HSE06 gives a Ca dopant on a Si site in ordered Ge0.25Si0.75 (#115) (chemically ordered alloy, 2g lattice site, coordination shell of 2 Si and 2 Ge with mean radius 2.38 Å) (remark: this charge state isn't settled) a distance between Ca and its nearest neighbor Ge in the -2 charge state of 2.81 angstrom and an off-centre displacement of the Ca atom at charge -2 of 0.99 angstrom.